Calculated properties

When the Σ5 (110)/(7-10)[001] asymmetric tilt grain boundary in bcc Mo is calculated with RPBE (remark: the same calculation in r2SCAN missed its lab check), the GBE (grain boundary energy) is 1.970 J m-2.
When the Σ37 (610)[001] symmetric tilt grain boundary in rock-salt TiN is calculated with DFT (PBEsol) (remark: not checked against measurements), the GBE (grain boundary energy) is 2.197 J m-2.
When the asymmetric (-6 6 7)/(-7 7 5) boundary in a 12.7° [110] tilt bicrystal of CsCl-type RuAl is calculated with DFT (PBEsol) (remark: not checked against measurements), the grain boundary energy (γ<sub>gb</sub>) is 1.39 J m-2.
We ran RPBE on the Σ13 (001) twist grain boundary in fcc Rh (remark: the same calculation in r2SCAN missed its lab check) and found that its GBE (grain boundary energy) is 1.086 J m-2.
When the Σ77 (645)[11-2] symmetric tilt grain boundary in CsCl-type RhAl is calculated with RPBE (remark: not checked against measurements), the GBE (grain boundary energy) is 1.470 J m-2.
We ran DFT (PBEsol) on the (310) twin boundary in monoclinic HfO2 (remark: not checked against measurements; a lower structure may exist) and found that its GBE (grain boundary energy) is 1.666 J m-2.
When the Σ11 (113)[1-10] symmetric tilt grain boundary in CsCl-type IrAl is calculated with DFT (PBEsol) (remark: not checked against measurements), the GBE (grain boundary energy) is 1.403 J m-2.
When the FCC Cu symmetric tilt grain boundary (Σ33, rotation axis [1-10], GB plane (554)) is calculated with DFT (PBEsol) (remark: the same calculation in r2SCAN missed its lab check; may depend on the cell's size), the GBE (grain boundary energy) is 0.583 J m-2.
When the (11-23) twin boundary in corundum Al2O3 is calculated with hybrid DFT (HSE06) (remark: not checked against measurements), the GBE (grain boundary energy) is 1.541 J m-2.
When the asymmetric 41° grain boundary (1 -1 3)/(-2 -3 4) in MnP-type RhSi is calculated with RPBE (remark: not checked against measurements), the grain boundary energy (γ<sub>gb</sub>) is 1.14 J m-2.
We ran RPBE on the Σ5(430)/(100)[001] asymmetric tilt GB in fcc Ag (remark: the same calculation in r2SCAN missed its lab check) and found that its GBE (grain boundary energy) is 0.434 J m-2.
When the (11-21) twin boundary of TaN with the WC structure is calculated with DFT (r2SCAN) (remark: not checked against measurements), the grain boundary energy (γ<sub>gb</sub>) is 2.446 J m-2 and the interface excess volume per area is 0.28 Å.
We ran DFT (PBEsol) on the (21-33) twin boundary in hcp Ru (remark: the same calculation in r2SCAN missed its lab check) and found that its GBE (grain boundary energy) is 2.039 J m-2.
We ran DFT (PBEsol) on the Σ5(430)/(100)[001] asymmetric tilt GB in fcc Al (remark: the same calculation in r2SCAN missed its lab check) and found that its GBE (grain boundary energy) is 0.579 J m-2.
We ran DFT (PBEsol) on the Σ9 (110) twist grain boundary in bcc W (remark: the same calculation in r2SCAN missed its lab check) and found that its GBE (grain boundary energy) is 1.514 J m-2.
When Re (hcp) bicrystal with a (11-27) symmetric tilt boundary, rotation axis [1-100] is calculated with DFT (PBEsol) (remark: the same calculation in r2SCAN missed its lab check; may depend on the cell's size), the GBE (grain boundary energy) is 1.821 J m-2.
When the Σ59 (553)[1-10] symmetric tilt grain boundary in rock-salt TiC is calculated with DFT (PBEsol) (remark: not checked against measurements), the GBE (grain boundary energy) is 2.521 J m-2.
We ran RPBE on the (332)[1-10] symmetric tilt boundary of C11b-WSi<sub>2</sub> (remark: not checked against measurements) and found that its GBE (grain boundary energy) is 1.717 J m-2.
When the Σ29 (423)[11-2] symmetric tilt grain boundary in bcc Nb is calculated with DFT (PBEsol) (remark: the same calculation in r2SCAN missed its lab check), the GBE (grain boundary energy) is 1.164 J m-2.
When the symmetric Σ25 (710) [001] tilt grain boundary of FCC Ir is calculated with RPBE (remark: the same calculation in r2SCAN missed its lab check), the GBE (grain boundary energy) is 1.722 J m-2.
When the Σ3 (110)/(114)[1-10] asymmetric tilt grain boundary in fluorite NiSi2 is calculated with DFT (r2SCAN) (remark: not checked against measurements), the grain boundary energy (γ<sub>gb</sub>) is 0.861 J m-2 and the interface excess volume per area is 0.33 Å.
We ran hybrid DFT (HSE06) on the Σ21 (4-21)[11-2] symmetric tilt grain boundary in diamond-cubic Si (remark: not checked against measurements) and found that its GBE (grain boundary energy) is 0.754 J m-2.
We ran DFT (r2SCAN) on the (32-52) twin boundary of MoP with the WC structure (remark: not checked against measurements) and found that its grain boundary energy (γ<sub>gb</sub>) is 1.687 J m-2 and its interface excess volume per area is 0.23 Å.
We ran DFT (PBEsol) on the Σ3 (112)[1-10] symmetric tilt grain boundary in fluorite CoSi2 (remark: not checked against measurements; may include another fault beside the boundary; a lower structure may exist) and found that its GBE (grain boundary energy) is 0.655 J m-2.